Computed values

At the DFT-PBEsol level, PbSn (R-3m) (-3% uniaxial strain along [1-100]) shows a minimum optical phonon frequency ω<sub>min</sub> at the Γ point (imaginary modes negative) of 18.39 1/cm.
According to DFT-PBEsol, BaMg2Cu2 (I4/mmm) has a minimum optical phonon frequency ω<sub>min</sub> at the Γ point (imaginary modes negative) of 95.13 1/cm, a phonon-induced electrical resistivity parallel to the basal plane at 300 K of 16.61 μΩ cm, a c-axis electron-phonon resistivity at 300 K of 15.33 μΩ cm, an electron-phonon coupling strength λ of 0.358 and a 300 K electron mean free path of 8.959 nm.
According to PET-MAD-S 1.6 (machine-learned potential), CuAuZnGeTe4 (I-4) has a minimum optical phonon frequency ω<sub>min</sub> at the Γ point (imaginary modes negative) of 30.13 1/cm.
According to DFT-PBEsol, MgZn<sub>5</sub>S<sub>2</sub>Se<sub>4</sub> (Cm) (-1.5% uniaxial strain along [001]) has a minimum optical phonon frequency ω<sub>min</sub> at the Γ point (imaginary modes negative) of 46.98 1/cm, a relative permittivity ε<sub>r</sub> (electronic contribution, averaged over directions) of 6.428 and a n<sub>∞</sub> (orientational average) of 2.535.
According to PET-OMAD-S (machine-learned potential), BaPtZnIn (R3m) (+1.5% uniaxial strain along [0001]) has a minimum optical phonon frequency ω<sub>min</sub> at the Γ point (imaginary modes negative) of 53.74 1/cm.
According to DFT-r2SCAN, MgTiRuIr (F-43m) (-1% biaxial strain in the (111) plane) has a minimum optical phonon frequency ω<sub>min</sub> at the Γ point (imaginary modes negative) of 164.5 1/cm.
According to DFT-r2SCAN, Na<sub>6</sub>B<sub>2</sub>AsP<sub>3</sub> (R3) has a minimum optical phonon frequency ω<sub>min</sub> at the Γ point (imaginary modes negative) of 80.94 1/cm, a relative permittivity ε<sub>r</sub> (electronic contribution, averaged over directions) of 4.913, a n<sub>∞</sub> (orientational average) of 2.217 and an optical birefringence (extraordinary minus ordinary) of 0.659.
According to DFT-HSE06, CsO<sub>4</sub>Br (F-43m) (on the lattice of CsO4Cl) has a minimum optical phonon frequency ω<sub>min</sub> at the Γ point (imaginary modes negative) of -34.20 1/cm.